{"formula": "cubic diindium trioxide", "case": "N-for-O substitution paired with a N-for-O substitution, charge +3, spin 1/2, about C1 symmetry, nucleus: In with 5 O at 2.09 to 2.20 Å and 1 N at 2.45 Å, 2.45 Å from the atom with the most spin", "xc": "HSE06", "remark": "the isotropic part lacks core polarization", "isotropic ¹¹⁵In hyperfine coupling a [MHz]": 82.9, "axial ¹¹⁵In hyperfine coupling b (A∥ = a + 2b) [MHz]": 17.0}
{"formula": "InGaZnO4", "sg": "P2/m", "case": "vacancy of Ga, Ga and Zn ordered in rows, charge 0, spin 1/2, about C1 symmetry, nucleus: In with 6 O at 2.12 to 2.34 Å, 2.34 Å from the atom with the most spin", "xc": "r2SCAN on HSE06 geometries", "remark": "the state is in doubt; the isotropic part lacks core polarization", "isotropic ¹¹⁵In hyperfine coupling a [MHz]": -48.9, "axial ¹¹⁵In hyperfine coupling b (A∥ = a + 2b) [MHz]": 8.50}